First-principles data

- Bi₂Sb₂O₃ (space group R3̄m): rev-vdW-DF2 ΔH_f -0.8 eV per atom
- TiCu₇ (space group Fm3̄m): r2SCAN-L (remark: doubtful: it includes the strain energy of another functional's geometry) ΔH_f 0.1 eV per atom
- Ni7Pt2 (space group P-62m): MACE-MPA-0 (machine-learned potential) ΔH_f 0.0 eV per atom
- Ir2AgZn5 (space group I4/mmm): AM05 DOS near E_F (about ±0.2 eV) 0.396 states/eV per atom
- BeZn₃S₃Se (space group P3m1): PET-OMAD-S (machine-learned potential) ΔH_f -0.8 eV per atom
- Ba₂LaTaO₆ (space group R3̄): vdW-DF-C09 mean atomic volume 16 Å³/atom
- PbGe₁₄Si (space group P3m1): r2SCAN cell length a 4.042 Å, lattice parameter c 26.75 Å, density 5.495 g/cm^3, average nearest-neighbor distance 2.463 Å, distance from lead to the closest atom in its first coordination shell 2.621 Å, longest Pb bond length in the first coordination shell 2.732 Å
- Ag₂SbInTe₄ (space group C2): HSE06 average of the 4 shortest interatomic distances from the In site 2.816 Å